Q: What does DD-r²SCANH with spin-orbit coupling give for Br4 Se1 W1 (space group I4, #79)?
A: The bandgap difference (lowest direct − fundamental, DD-r2SCANH) is 0.11 eV.

Task: estimate the isotropic Eliashberg theory in PBEsol result for BaRh3Ga2 (space group P6/mmm).
Answer: superconducting T_c within the isotropic approximation to Eliashberg theory 0.4 K

Task: estimate the HSE06 result for Cu1 H2 Na1 (space group I-42d, #122).
Answer: theoretical bandgap 2.70 eV

Task: estimate the a learned potential, on a structure that the potential relaxed and DFT didn't result for Ba1 Cl1 Lu1 S2 (space group Cmcm, #63).
Answer: V_MLIP (MLIP-relaxed geometry, not DFT-relaxed) 25.70 Å^3/atom, formation energy from a machine-learning potential on its own relaxed structure without DFT relaxation -2.511 eV/atom and MLIP energy above competing phases (MLIP-relaxed structure, no DFT relaxation) 126 meV per atom